Simulation summary

Ga3AlP4 (P-43m), Ge on P's site, an ordered alloy | DFT (r2SCAN) (remark: the spin is unsure) | number of unpaired electrons (q = +1) 2 | number of unpaired electrons (q = 0) 1 | number of unpaired electrons (q = -1) 0.0 | on-site magnetic moment of Ge in the +1 charge state, integrated over the PAW sphere 0.40 μB | on-site magnetic moment of Ge in the 0 charge state, integrated over the PAW sphere 0.21 μB
GaAl3P4 (P-43m, no. 215), W at an interstitial site (W_i), ordered alloy | DFT (r2SCAN) (remark: the spin is unsure; a lower state may be missing) | number of unpaired electrons (q = +3) 3 | number of unpaired electrons (q = +2) 2 | number of unpaired electrons (q = +1) 1 | number of unpaired electrons (q = 0) 0.0 | on-site magnetic moment of W in the +3 charge state, integrated over the PAW sphere 1.97 μB | on-site magnetic moment of W in the +2 charge state, integrated over the PAW sphere 1.33 μB
MgZnSe2 (P-4m2, no. 115), K at an interstitial site (K_i), ordered alloy | r2SCAN+rVV10 (remark: a lower state may be missing) | number of unpaired electrons (q = +1) 0.0 | number of unpaired electrons (q = 0) 1 | on-site magnetic moment of K in the 0 charge state, integrated over the PAW sphere 0.00 μB
rhombohedral perovskite LaAlO3, substitutional Nb impurity at the Al site (NbAl) | DFT (r2SCAN) (remark: the spin is unsure) | number of unpaired electrons (q = +2) 0.0 | number of unpaired electrons (q = +1) 1 | number of unpaired electrons (q = 0) 2 | number of unpaired electrons (q = -1) 3 | on-site magnetic moment of Nb in the +1 charge state, integrated over the PAW sphere 0.65 μB | on-site magnetic moment of Nb in the 0 charge state, integrated over the PAW sphere 1.22 μB
HfZrO4 (P21, no. 4), substitutional Ta impurity at the Hf site (TaHf), ordered alloy | DFT (r2SCAN) (remark: the spin is unsure) | number of unpaired electrons (q = -5) 0.0
YAG (Y3Al5O12) (Ia-3d, no. 230), Pd at an interstitial site (Pd_i) | DFT (r2SCAN) (remark: the spin is unsure; a lower state may be missing) | number of unpaired electrons (q = +4) 0.0 | number of unpaired electrons (q = +3) 1 | number of unpaired electrons (q = +2) 0.0 | number of unpaired electrons (q = +1) 1 | number of unpaired electrons (q = 0) 0.0 | on-site magnetic moment of Pd in the +3 charge state, integrated over the PAW sphere 0.56 μB
1T-HfS2, substitutional Ag impurity at the Hf site (AgHf) | r2SCAN+rVV10 (remark: the spin is unsure) | number of unpaired electrons (q = +1) 0.0 | number of unpaired electrons (q = 0) 1 | on-site magnetic moment of Ag in the 0 charge state, integrated over the PAW sphere 0.15 μB
MgZn7Se8 (F-43m, no. 216), substitutional Ba impurity at the Mg site (BaMg), ordered alloy | DFT (r2SCAN) | number of unpaired electrons (q = +1) 1 | number of unpaired electrons (q = 0) 0.0